Compound & Symmetry & System & Functional & Remark & Result \\
\hline
NaPrS2 & P4/mmm & - & r2SCAN+rVV10 & 4f levels left out & computed band gap E$_{g}$ 0.6 eV \\
HfNb$_{14}$O$_{33}$(103) slab & P$\bar{4}$m2, #115 & - & r2SCAN & - & surface formation energy 1.0 J/m^2 \\
Ba$_{2}$Fe$_{2}$GeO$_{7}$ & P2$_{1}$, #4 & - & r2SCAN+U & - & highest magnetic moment on any atom 3.75 μ_B; magnetization 0.00 T; E(lowest non-FM order) − E(FM) -130 meV per magnetic atom \\
As$_{3}$Se$_{2}$ & R$\bar{3}$m, #166 & - & r2SCAN & - & transport spin polarisation P$_{t}$ (negative for minority spin) 0.00 %; lowest intraband plasma frequency over all polarization directions 4.41 eV; intraband plasma frequency maximised over crystal directions 5.24 eV; ρλ figure of merit 14.4 10⁻¹⁶ Ω m²; minimum ρλ over the transport axes 13.2 10⁻¹⁶ Ω m²; worst-axis ρλ product 17.8 10⁻¹⁶ Ω m² \\
TiGa$_{3}$ & I4/mmm, #139 & - & r2SCAN, from the Fermi surface & - & average unscreened plasma frequency 4.24 eV \\
Be$_{4}$Al$_{4}$C$_{2}$Se$_{3}$S$_{3}$ & Pmm2, #25 & - & r2SCAN & - & cell volume per atom 16 Å3/atom \\
Be$_{2}$GeO$_{4}$ & I$\bar{4}$2d, #122 & bands: hse06, direction: fastest, kelvin: 300, field: 100, length: 50, alpha: 0.27 & ensemble Monte Carlo (on r2SCAN's valleys corrected by HSE06, with an input set by hand) & with an input chosen by hand & electron peak velocity v$_{peak}$ 2.29 10⁷ cm/s; field required for 90% of maximum electron velocity 730 kV/cm; electron peak-velocity field 1100 kV/cm; (v$_{peak}$ − v$_{d}$(2E_peak))/v$_{peak}$ for electrons 24 %; drift velocity of electrons in an electric field of 100 kV/cm 1.00 10⁷ cm/s; average electron energy at 100 kV/cm 0.057 eV \\
Sc$_{3}$TiN$_{3}$(101) slab & Cm, #8 & - & PBEsol & - & surface formation energy 1.6 J/m^2 \\